First-principles data

- Fr2LiBiBr6 [Fm-3m]: r2SCAN+rVV10 phonon free energy at 50 K 13 meV per atom, phonon free energy at 100 K 2 meV per atom, phonon free energy at 200 K -35 meV per atom, phonon free energy at 298 K -85 meV per atom, phonon free energy at 600 K -280 meV per atom, phonon free energy at 1000 K -599 meV per atom
- KTlO2 [R-3m]: r²SCAN phonon free energy at 50 K 42 meV per atom, phonon free energy at 100 K 39 meV per atom, phonon free energy at 200 K 23 meV per atom, phonon free energy at 298 K -1 meV per atom, phonon free energy at 600 K -119 meV per atom, phonon free energy at 1000 K -333 meV per atom
- CaSnF6 [R-3]: r²SCAN phonon free energy at 50 K 50 meV per atom, phonon free energy at 100 K 46 meV per atom, phonon free energy at 200 K 31 meV per atom, phonon free energy at 298 K 7 meV per atom, phonon free energy at 600 K -105 meV per atom, phonon free energy at 1000 K -311 meV per atom
- Cu2MgMnS4 [I-42m]: r²SCAN phonon free energy at 50 K 38 meV per atom, phonon free energy at 100 K 35 meV per atom, phonon free energy at 200 K 18 meV per atom, phonon free energy at 298 K -8 meV per atom, phonon free energy at 600 K -131 meV per atom, phonon free energy at 1000 K -352 meV per atom
- LaYGa2O6 [Pmc21]: r²SCAN phonon free energy at 50 K 61 meV per atom, phonon free energy at 100 K 60 meV per atom, phonon free energy at 200 K 50 meV per atom, phonon free energy at 298 K 34 meV per atom, phonon free energy at 600 K -55 meV per atom, phonon free energy at 1000 K -230 meV per atom
- MnGaB [Cmmm]: r²SCAN phonon free energy at 50 K 60 meV per atom, phonon free energy at 100 K 58 meV per atom, phonon free energy at 200 K 47 meV per atom, phonon free energy at 298 K 27 meV per atom, phonon free energy at 600 K -70 meV per atom, phonon free energy at 1000 K -255 meV per atom
- beta-GeS2 [P21/c]: r2SCAN+rVV10 phonon free energy at 50 K 43 meV per atom, phonon free energy at 100 K 39 meV per atom, phonon free energy at 200 K 23 meV per atom, phonon free energy at 298 K -3 meV per atom, phonon free energy at 600 K -124 meV per atom, phonon free energy at 1000 K -341 meV per atom
- α″-Fe8N: r²SCAN phonon free energy at 50 K 48 meV per atom, phonon free energy at 100 K 47 meV per atom, phonon free energy at 200 K 36 meV per atom, phonon free energy at 298 K 15 meV per atom, phonon free energy at 600 K -87 meV per atom, phonon free energy at 1000 K -280 meV per atom
- LaPdIn2 [Cmcm]: r²SCAN phonon free energy at 50 K 18 meV per atom, phonon free energy at 100 K 11 meV per atom, phonon free energy at 200 K -18 meV per atom, phonon free energy at 298 K -59 meV per atom, phonon free energy at 600 K -229 meV per atom, phonon free energy at 1000 K -515 meV per atom
- ZnBeSe2 [Pna21]: r²SCAN phonon free energy at 50 K 43 meV per atom, phonon free energy at 100 K 40 meV per atom, phonon free energy at 200 K 25 meV per atom, phonon free energy at 298 K -1 meV per atom, phonon free energy at 600 K -118 meV per atom, phonon free energy at 1000 K -332 meV per atom
- CdBeTe2 [Cm]: r2SCAN+rVV10 phonon free energy at 50 K 33 meV per atom, phonon free energy at 100 K 27 meV per atom, phonon free energy at 200 K 4 meV per atom, phonon free energy at 298 K -30 meV per atom, phonon free energy at 600 K -175 meV per atom, phonon free energy at 1000 K -425 meV per atom
- Ag5(PO4)Te [P4/nmm]: r²SCAN phonon free energy at 50 K 50 meV per atom, phonon free energy at 100 K 44 meV per atom, phonon free energy at 200 K 22 meV per atom, phonon free energy at 298 K -9 meV per atom, phonon free energy at 600 K -143 meV per atom, phonon free energy at 1000 K -376 meV per atom
- MnGaAlSe4 [I-4]: r2SCAN+rVV10 phonon free energy at 50 K 32 meV per atom, phonon free energy at 100 K 28 meV per atom, phonon free energy at 200 K 8 meV per atom, phonon free energy at 298 K -23 meV per atom, phonon free energy at 600 K -159 meV per atom, phonon free energy at 1000 K -399 meV per atom
- NdAuGe [P63mc]: r²SCAN phonon free energy at 50 K 19 meV per atom, phonon free energy at 100 K 12 meV per atom, phonon free energy at 200 K -16 meV per atom, phonon free energy at 298 K -56 meV per atom, phonon free energy at 600 K -223 meV per atom, phonon free energy at 1000 K -504 meV per atom
- Eu2H3Br [P-3m1]: r²SCAN phonon free energy at 50 K 86 meV per atom, phonon free energy at 100 K 82 meV per atom, phonon free energy at 200 K 66 meV per atom, phonon free energy at 298 K 43 meV per atom, phonon free energy at 600 K -58 meV per atom, phonon free energy at 1000 K -243 meV per atom
- Cu2HgSnS4 [I-42m]: r²SCAN phonon free energy at 50 K 32 meV per atom, phonon free energy at 100 K 27 meV per atom, phonon free energy at 200 K 5 meV per atom, phonon free energy at 298 K -27 meV per atom, phonon free energy at 600 K -167 meV per atom, phonon free energy at 1000 K -412 meV per atom
- yttrium gallium garnet (Y3Ga5O12): r²SCAN phonon free energy at 50 K 68 meV per atom, phonon free energy at 100 K 67 meV per atom, phonon free energy at 200 K 59 meV per atom, phonon free energy at 298 K 44 meV per atom, phonon free energy at 600 K -38 meV per atom, phonon free energy at 1000 K -202 meV per atom
- MoRu3 [P63/mmc]: r²SCAN phonon free energy at 50 K 33 meV per atom, phonon free energy at 100 K 31 meV per atom, phonon free energy at 200 K 15 meV per atom, phonon free energy at 298 K -11 meV per atom, phonon free energy at 600 K -134 meV per atom, phonon free energy at 1000 K -357 meV per atom
- Cu2FeAlO4 [P-3m1]: r2SCAN+U phonon free energy at 50 K 68 meV per atom, phonon free energy at 100 K 67 meV per atom, phonon free energy at 200 K 58 meV per atom, phonon free energy at 298 K 42 meV per atom, phonon free energy at 600 K -43 meV per atom, phonon free energy at 1000 K -211 meV per atom
- Ca2(BO3)Cl [P21/c]: r²SCAN phonon free energy at 50 K 77 meV per atom, phonon free energy at 100 K 76 meV per atom, phonon free energy at 200 K 66 meV per atom, phonon free energy at 298 K 49 meV per atom, phonon free energy at 600 K -37 meV per atom, phonon free energy at 1000 K -205 meV per atom
- Fe3VSe4 [P-4]: r²SCAN phonon free energy at 50 K 33 meV per atom, phonon free energy at 100 K 28 meV per atom, phonon free energy at 200 K 9 meV per atom, phonon free energy at 298 K -21 meV per atom, phonon free energy at 600 K -155 meV per atom, phonon free energy at 1000 K -392 meV per atom
- EuCrO4 [I41/amd]: r²SCAN phonon free energy at 50 K 66 meV per atom, phonon free energy at 100 K 64 meV per atom, phonon free energy at 200 K 53 meV per atom, phonon free energy at 298 K 33 meV per atom, phonon free energy at 600 K -62 meV per atom, phonon free energy at 1000 K -243 meV per atom
- full-Heusler Fe2TiGe: r²SCAN phonon free energy at 50 K 47 meV per atom, phonon free energy at 100 K 46 meV per atom, phonon free energy at 200 K 36 meV per atom, phonon free energy at 298 K 17 meV per atom, phonon free energy at 600 K -82 meV per atom, phonon free energy at 1000 K -271 meV per atom
- ordered Zr0.75Ti0.25S2 [R-3m]: r2SCAN+rVV10 phonon free energy at 50 K 40 meV per atom, phonon free energy at 100 K 37 meV per atom, phonon free energy at 200 K 22 meV per atom, phonon free energy at 298 K -2 meV per atom, phonon free energy at 600 K -119 meV per atom, phonon free energy at 1000 K -333 meV per atom
- Gd3ScO6 [R-3]: r²SCAN phonon free energy at 50 K 57 meV per atom, phonon free energy at 100 K 55 meV per atom, phonon free energy at 200 K 45 meV per atom, phonon free energy at 298 K 27 meV per atom, phonon free energy at 600 K -67 meV per atom, phonon free energy at 1000 K -248 meV per atom
- C2H10Li2N2O8S2 [C2/c]: r2SCAN+rVV10 phonon free energy at 50 K 193 meV per atom, phonon free energy at 100 K 192 meV per atom, phonon free energy at 200 K 187 meV per atom, phonon free energy at 298 K 177 meV per atom, phonon free energy at 600 K 127 meV per atom, phonon free energy at 1000 K 21 meV per atom
- LaNi [Cmcm]: r²SCAN phonon free energy at 50 K 15 meV per atom, phonon free energy at 100 K 6 meV per atom, phonon free energy at 200 K -26 meV per atom, phonon free energy at 298 K -70 meV per atom, phonon free energy at 600 K -251 meV per atom, phonon free energy at 1000 K -551 meV per atom
- NaLiS [P4/nmm]: r²SCAN phonon free energy at 50 K 44 meV per atom, phonon free energy at 100 K 42 meV per atom, phonon free energy at 200 K 30 meV per atom, phonon free energy at 298 K 7 meV per atom, phonon free energy at 600 K -101 meV per atom, phonon free energy at 1000 K -303 meV per atom
- Rb3BP2 [C2/c]: r2SCAN+rVV10 phonon free energy at 50 K 36 meV per atom, phonon free energy at 100 K 29 meV per atom, phonon free energy at 200 K 2 meV per atom, phonon free energy at 298 K -35 meV per atom, phonon free energy at 600 K -190 meV per atom, phonon free energy at 1000 K -452 meV per atom
- W5Ge3 [I4/mcm]: r²SCAN phonon free energy at 50 K 29 meV per atom, phonon free energy at 100 K 25 meV per atom, phonon free energy at 200 K 4 meV per atom, phonon free energy at 298 K -27 meV per atom, phonon free energy at 600 K -167 meV per atom, phonon free energy at 1000 K -411 meV per atom
- Bi2O3 [P21/c]: r²SCAN phonon free energy at 50 K 47 meV per atom, phonon free energy at 100 K 43 meV per atom, phonon free energy at 200 K 26 meV per atom, phonon free energy at 298 K -1 meV per atom, phonon free energy at 600 K -120 meV per atom, phonon free energy at 1000 K -336 meV per atom
- AsS2 [P21]: r2SCAN+rVV10 phonon free energy at 50 K 39 meV per atom, phonon free energy at 100 K 35 meV per atom, phonon free energy at 200 K 18 meV per atom, phonon free energy at 298 K -9 meV per atom, phonon free energy at 600 K -133 meV per atom, phonon free energy at 1000 K -357 meV per atom